Calculated properties

gaseous SnCpMe3, name: (cyclopentadienyl)trimethyltin
functional: binary-encounter-Bethe (BEB) theory on G0W0 levels//ωB97X-D3(BJ)
remark: not checked against measurements
kiz (Maxwellian, Te = 2 eV): 1.1e-15 m³/s
kiz (Maxwellian, Te = 3 eV): 7.3e-15 m³/s
kiz (Maxwellian, Te = 5 eV): 4.2e-14 m³/s
kiz (Maxwellian, Te = 10 eV): 2e-13 m³/s

orthorhombic silicon carbodiimide nitride (Aea2), rhenium-for-carbon substitution (Re_{C}), μ_Re = -0.14 eV and μ_C = 0 eV, referenced to the elements
functional: r2SCAN with HSE06 band edges
remark: the host itself is unstable; the chemical potentials are unsure; not converged with the cell's size; an unsure finite-size correction; not checked against measurements
defect formation energy ΔHD,q (q = +3, EF = EV): 0.62 eV
defect formation energy ΔHD,q (q = -3, EF = EV): 15.96 eV
defect formation energy ΔHD,q (q = -4, EF = EV): 22.44 eV
defect formation energy ΔHD,q (q = -5, EF = EV): 28.03 eV